At the r2SCAN level, La interstitial in a-Si4O5N2 (charge state +1, averaged over cells) (remark: a learned potential made the glass) shows a M_tot at the migration IS of 0.0 μB, a nearest-neighbour distance of La in the initial state of migration of 2.18 Å and a strain energy of the glass in the initial state of migration of 6.78 eV.
At the harmonic transition-state theory on rev-vdW-DF2 level, decomposition of adsorbed CCHCHC(O)CCHCHC to adsorbed CCHCHCO and adsorbed CCHCHC on the Pt(111) surface (remark: this method missed its lab check on barriers) shows a log10 of the forward rate constant in s⁻¹ at 200 °C of 4.1, a log10 of the forward rate constant in s⁻¹ at 300 °C of 5.7, a log10 of the forward rate constant in s⁻¹ at 400 °C of 6.8 and a log10 of the reverse rate constant in s⁻¹ at 300 °C, per site at unit coverages of 0.6.
According to HSE06, the nitrogen–lanthanum complex (N_O–La_Hf) in monoclinic hafnium(IV) oxide (net charge -1, electron spin 1/2, host O site with 4 bonds to Hf averaging 2.20 Å, symmetry close to C1) (remark: this charge is never the stable one) has a total hafnium spin population of -0.01 electrons, a total lanthanum spin population of 0.05 electrons, a total nitrogen spin population of 0.81 electrons and a total oxygen spin population of 0.14 electrons.
At the HSE06 level, the zinc–lanthanum complex (Zn_Al–La_Al) in α-aluminum(III) oxide (global-minimum configuration found for each charge state) (remark: the supercell may bias an open shell's anisotropy; not checked against measurements) shows a ΔE^f (q = 0, hydrostatic, ΔV/V_0 = -1.5%) of 542 meV, a ΔE^f (q = 0, hydrostatic, ΔV/V_0 = +1.5%) of -531 meV, a change in defect formation energy at -2% biaxial strain in the (001) plane for charge state 0 of 1420 meV, a change in defect formation energy at +2% biaxial strain in the (001) plane for charge state 0 of -1348 meV, a ΔE_form (-1% strain, uniaxial stress ∥ [100], q = 0, most stable orientation) of 202 meV and a ΔE_form (+1% strain, uniaxial stress ∥ [100], q = 0, most stable orientation) of -299 meV.
At the r²SCAN+rVV10 level, the band of the symmetric C-H stretch of CH3 bonded to C (2 modes per cell) at the reacting site before the step O-H* + (O)2Hf(NEtMe)2* → (O)3Hf(NEtMe)* + HNEtMe (earlier: Hf(NEtMe)4 binds at O-H and loses NEtMe as HNEtMe, then the grafted group loses NEtMe as HNEtMe to another O-H) on a-SiO2 (4.1 OH/nm²) (in-plane cell area of 1.5 nm²) (remark: one small patch, and a learned potential made the glass) shows an average bond length for the stretching mode of 1.095 Å and a longitudinal interatomic force constant (Cartesian IFC) of the bond of 29.4 eV/Å².
According to LAK on r²SCAN geometries, an O atom (bonded to 2 In and 1 Ga; 3.64 Å from the defect) at interstitial H (charge +1; as a hydroxyl; nearest metals In at 2.4 Å, In at 2.6 Å, Ga at 2.8 Å, In at 2.8 Å and In at 3.0 Å) in amorphous In-Ga oxide (In:Ga = 3:1) (remark: such values missed their lab check; a learned potential made the glass; includes a lasting rearrangement of the glass) has a ¹⁷O NMR quadrupolar coupling parameter C_Q of 4.90 MHz.
According to rev-vdW-DF2, the reaction AlCl3I* → AlCl2I* + Cl* on Al/Cu-terminated η2-CuAl(001) (axes b < c < a) (remark: this method puts whole depositions too far uphill) has a reaction energy with each species adsorbed separately of -0.20 eV.
At the PBEsol on r²SCAN geometries level, an extra Mn atom in organosilicate low-k glass (SiCOH) with one methyl group bonded to each Si (charge state 0, averaged over the lowest-energy site in each cell) (remark: not checked against measurements; the glass is a bond-switching model) shows an incorporation energy with respect to bulk Mn of 3.34 eV and an E_sol (ref. free Mn atom) of -1.21 eV.
According to r²SCAN on r²SCAN+rVV10 geometries, the adsorbed product of the step Ge-H* + GaMe3 → Ge-GaMe2* + CH4 on H-covered Ge(100)-p(2×1) with all dimers doubly occupied (one H per dimer Ge) (coverage 0.78 × 10¹⁴ cm⁻²) (remark: the product may have lower forms) has a vacuum level with the adsorbate relative to that of the adsorbate-free surface of -0.29 eV.
According to r²SCAN ΔSCF on HSE06 geometries, an O atom (bonded to 2 Al at 1.70 to 1.81 Å with an angle of 156°; 4.7 Å from the defect's centre; 3.7 Å into the amorphous Al2O3 from the other interface) at an O vacancy (charge 0; 5.2 Å into the amorphous Al2O3 from the interface) in a stack of a-Al2O3-coated a-InGa3Zn2O8 (remark: atoms' shifts narrowly missed their lab check; one small model of the interface) has a XPS binding-energy shift of O 1s from the same atom's defect-free value of -0.01 eV.
According to r²SCAN+rVV10 on rescaled r²SCAN geometries, Ar trapped at a vacancy of Ta in TaN (space group P-6m2) (remark: not checked against measurements; the small cell strains the interstitial, raising its energy; a lower, broken-up form of the interstitial isn't counted) has a log10 of the vacancy concentration per host atom required to trap 50% of the Ar at 100 °C of -140.1, a log10 of the vacancy concentration per host atom required to trap 50% of the Ar at 400 °C of -77.6 and a log10 of the vacancy concentration per host atom required to trap 50% of the Ar at 800 °C of -48.6.
At the ωB97X-D3(BJ) level, the transition state of the gas-phase silylation Rh(Me-amd)(CO)2 + SiH4 → Rh(SiH3)(CO)2 + HMe-amd (singlet path; HMe-amd: N,N'-dimethylacetamidine, Me-amd: N,N'-dimethylacetamidinate) shows a magnitude of the imaginary vibrational frequency of 777 cm⁻¹, a d(Rh–H) of the additional bond between the reactants of 1.68 Å, a Mayer bond order for the additional inter-reactant Rh-H bond of 0.45 and a sum of Hirshfeld charges on the atoms of the first reactant of 0.09 e.
At the r2SCAN level, an O atom (bonded to 3 In and 1 Ga; 2.81 Å from the defect) at interstitial H (charge -1; as a hydroxyl; nearest metals Ga at 2.4 Å, In at 2.7 Å, In at 2.8 Å, Ga at 2.8 Å and In at 3.0 Å) in amorphous In-Ga-O with In:Ga = 2:1 (remark: not checked against measurements; a learned potential made the glass; it may ionize in a larger cell; metals trap two of the electrons, and in HSE06 such forms are almost never as stable as charge +1; without the cell's charged background, about 0.2 eV higher per unit of positive charge; with the core hole its sign may differ) shows an initial-state O 1s core-level binding energy shift relative to the O average in the defect-free film of -0.15 eV and a change in the atom's initial-state O 1s binding energy on introducing the defect of -0.12 eV.
At the BEEF-vdW on rescaled rev-vdW-DF2 geometries level, Sc in place of one Ni atom 0.7 Å below the Ni-terminated δ-Ni2Si(100) surface (axes b < a < c, Sc relaxes off the site) (remark: the same calculation in rev-vdW-DF2 missed its lab check on pure metals; the clean slab may be magnetic; run without spin, though it may be magnetic) shows an energy to replace one nickel atom with scandium, using solid scandium and ferromagnetic solid nickel as reservoirs of -0.19 eV.
According to HSE06 on r²SCAN geometries, an In atom (with a share of the trapped electrons; neighbours O at 2.09, 2.12, 2.27 and 2.54 Å; nearest metal Zn at 2.54 Å; 5.04 Å from the defect) at interstitial H (charge -1; as a hydroxyl; nearest metals Zn at 2.3 Å, Zn at 2.4 Å, Zn at 2.5 Å, Zn at 2.6 Å and In at 2.8 Å) in non-crystalline In–Ga–Zn oxide with [In]:[Ga]:[Zn] = 2:1:3 (remark: such values missed their lab check, which had only other elements; a learned potential made the glass; metals trap two of the electrons, and in HSE06 such forms are almost never as stable as charge +1; includes a lasting rearrangement of the glass) has a ¹¹⁵In quadrupolar coupling constant C_Q of -498 MHz and a quadrupole asymmetry parameter η of 0.24.
At the r2SCAN level, Mo3Si (space group Pm-3n) (Cr3Si-type structure, in shear on (011) along [100], other stresses relaxed) shows a shear stress based on instantaneous area at a shear strain γ of 21% of 21.4 GPa and a shear stress based on instantaneous area at a shear strain γ of 24.5% of 23.1 GPa.
According to PBE0-D3(BJ)//ωB97X-D3(BJ), the gas-phase abstraction Ru(acac)3 + H → Ru(CH3C(O)CHC(CH2)O)(acac)2 + H2 (acac: acetylacetonate) (remark: the same calculation in ωB97M-V missed its lab check on transition metals' reaction enthalpies) has an enthalpy of reaction at 298 K of -43.5 kJ/mol.
At the HSE06 on r²SCAN geometries level, an H atom (neighbours In at 1.77 Å (which has 4 O), In at 2.41 Å (3 O); nearest O at 2.43 and 2.69 Å) at an O vacancy with one H 2.8 Å away (charge -1; as H on metal; the missing O was bonded to 3 In; the metals nearest to the vacant site are In at 1.4 Å, Zn at 2.0 Å, Zn at 2.4 Å, In at 2.5 Å and Zn at 3.2 Å) in amorphous In-Zn oxide (In:Zn = 2:1) (remark: such values missed their lab check, which had only other elements; a learned potential made the glass; the structure isn't a minimum in HSE06; it may ionize in a larger cell; metals trap two of the electrons, and in HSE06 such forms are almost never as stable as charge +1) shows a NQCC C_Q for ²H of 0.049 MHz and a quadrupole asymmetry parameter η of 0.22.
At the r²SCAN+rVV10 level, the ligand transfer F* + HCOOH → HCOO* + HF, which hands HCOO to a top Zr atom (originally bonded to 5 F and 3 O) on fluorinated monoclinic ZrO2(-111), with 18.0 F per nm² (1.33 nm² cell) (remark: the product has a lower form; the starting site has a lower form; the surface is metastable, as it has a lower form) shows a bond length of the newly formed O–Zr bond in the product state of 2.11 Å.
According to r²SCAN+rVV10, GaEt3 adsorbed on bare AlN(10-10) (1.08 intact molecules per nm²) (remark: at best metastable, as a reacted form is lower in r2SCAN+rVV10) has a surface preparation energy (distortion to the adsorption geometry) of 0.50 eV, an adsorbate contribution to the deformation energy of 1.81 eV, an adsorbate-surface interaction energy E_int at the adsorbed geometry of -5.07 eV and an E_c^nl contribution to E_ads of -0.69 eV.
According to PBEsol ΔSCF on r²SCAN+rVV10 geometries, a Cl atom (bonded to Mo, and to Ir of the surface; Cl-Mo 2.54 Å, Cl-surface Ir 2.41 Å) of intact adsorbed MoOCl4 on Ir(111), with a quarter layer of O in fcc hollows (2×2) (coverage 0.98 per nm²) (remark: its lab check passed, but had no case like this; at best metastable, as a reacted form is lower) has a Cl 2p3/2 core-level binding energy (CLBE, Fermi-level reference, aligned to one measured peak) of 198.27 eV.
According to r²SCAN+rVV10, an isolated ZnO(0001) slab of 6 cation planes built from the P6_3mc wurtzite phase (2×2 lateral supercell (A = 36 Å²), F⁻ anions added on the positive polar face and H⁺ cations on the negative one, 4 per face) (remark: not checked against measurements; the relaxation didn't fully converge; without spin, though a triplet is lower in r2SCAN+rVV10) has a polar displacement at the film centre normalised to bulk, projected on the bulk polarisation direction of 106 %, a magnitude of the in-plane relative cation–anion displacement in the middle of the slab of 0.001 Å and a polar displacement Δz (cation minus anion) in the central layers of the slab, toward the positive surface of 0.662 Å.
According to LAK on r²SCAN geometries, an O atom (bonded to 1 Ga and 3 Zn; 2.80 Å from the defect) at an O vacancy holding one H (charge -1; as H on metal; the missing O was bonded to 1 Ga and 2 Zn; nearest metals Ga at 1.8 Å, Zn at 1.9 Å, Zn at 2.5 Å, Ga at 2.9 Å and Zn at 3.4 Å) in amorphous In-Ga-Zn oxide (In:Ga:Zn = 1:3:6) (remark: such values missed their lab check; a learned potential made the glass; it may ionize in a larger cell; metals trap two of the electrons, and in HSE06 such forms are almost never as stable as charge +1) has a ¹⁷O NMR quadrupolar coupling parameter C_Q of 2.54 MHz.
At the rev-vdW-DF2 level, an ordered monolayer of C6H6O (R-OH → RO* + ½ H2, R = phenyl) on unmodified RuAl (110) surface (remark: not checked against measurements; r2SCAN+rVV10's magnetism here may be an artefact; a small difference, which magnifies errors; at one density or more, a ring has leant over, and binds through its carbons) shows a ΔE_rxn per additional molecule for a coverage change from 3.19 to 3.99 nm⁻² (exothermic if negative) of -0.6 eV.
At the HSE06 on r²SCAN geometries level, an In atom (bonded to 5 O; 3.93 Å from the defect) at an O vacancy with one H 2.3 Å away (charge -1; as H on metal; the missing O was bonded to 1 In and 2 Ga; the metals nearest to the vacant site are Ga at 1.5 Å, Zn at 1.6 Å, Zn at 2.3 Å, Ga at 2.5 Å and Ga at 3.0 Å) in amorphous form of InGaZnO4 (remark: such values missed their lab check, which had only other elements; a learned potential made the glass; metals trap two of the electrons, and in HSE06 such forms are almost never as stable as charge +1) shows a ¹¹⁵In quadrupolar coupling constant C_Q of 220 MHz.
At the RPBE//rev-vdW-DF2 level, the reaction CH3CCHCCH2* → CH3CCHCCH* + H* on Sc/Si-terminated ScSi(010) (axes c < a < b) (remark: not checked against measurements) shows a reaction energy with each species adsorbed separately of -0.10 eV.
At the RPBE//r²SCAN+rVV10 level, the reaction N-Ta(NtBu)(NEt2)2* + NH3 + NH3 → N-Ta(NtBu)(NH2)(NEt2)* + HNEt2 + NH3 (co-reactant's ligand exchange; following N-H* + Ta(NtBu)(NEt2)3 → N-Ta(NtBu)(NEt2)2* + HNEt2; the grafted Ta is bonded to one NH of the surface) on β-Si3N4(0001) with 6.0 NH2 and 6.0 NH per nm² (1.50 nm² cell) (remark: not checked against measurements) shows a coadsorption energy of the two molecules before reaction (negative when bound) of -0.17 eV, a net energy change from isolated reactants to isolated products of -0.62 eV, a reaction energy at the best site found, after byproduct desorption and relative to the separated reactants of -0.56 eV, a relative energy of the adsorbed product state before desorption (separated reactants = 0) of 0.75 eV and a combined desorption energy of both gaseous products of -1.38 eV.
At the scalar-relativistic r²SCAN level, an isolated neutral Lu–Hg atom pair (minimum-energy electronic state among those found) shows an ε_HOMO(R = 2.8 Å) of -3.24 eV.
At the r²SCAN-D4/SMD//B3LYP-D4 level, Si–Ge bond cleavage in SiH(GeH3)(OH)-GeH3 (SiGe cluster model) by HF2⁻ and NH4⁺ in aqueous solution (1 M pre-complexed etchant, +3 explicit H2O, associative route) (remark: this method missed its lab check; the change with temperature is unreliable; ωB97M-V's barriers for Ge and SiGe are far above those from measured etch rates) shows a log10 of the pseudo-first-order Eyring rate constant per bond in s⁻¹ at 80 °C and 1 mol/L preassociated etchant of 3.4.
At the rev-vdW-DF2 level, the band of the Si-H stretch of SiH bonded to two Ge and Si (one mode per cell) at the reacting site after the step AsH3(g) → AsH2* + H* (at the two atoms of one dimer (bare Si and bare Si)) on clean Si0.25Ge0.75(001)-2×1 (2.5 nm² cell) (remark: the product may have lower forms) shows an average bond length for the stretching mode of 1.506 Å.
At the HSE06 level, the H-decorated O vacancy close to the interface of Si4O5N2 on Si(001) (d_int = 4.7 Å (in a-Si4O5N2, from interface #1)) (remark: one site in one model; the defect moves or rebonds away from this site; its rebonding leaves an atom further out short of a bond; not checked against measurements) shows a H passivation (binding) energy vs. interstitial H at 4.3 Å depth in amorphous Si4O5N2, E_F − E_V = 0 in Si, positive if bound of 1.49 eV.
According to rev-vdW-DF2, the elementary step Rh(CH2CHCH2)(CO)2* → Rh(CO)2* + CH2CHCH2* on RhAl(110) (Al/Rh termination) precovered with 4.0 C2H5 per nm² (in-plane cell area 1.01 nm²) (remark: DFT didn't follow the whole path) has a rhodium-carbon distance in the activated complex (bond being broken) of 2.86 Å, a magnitude of the imaginary vibrational wavenumber at the saddle point, slab kept rigid of 71 cm⁻¹, a net adsorbate charge at the transition state from Bader analysis of -1.34 e and a zero-point energy contribution to the forward activation barrier of -0.07 eV.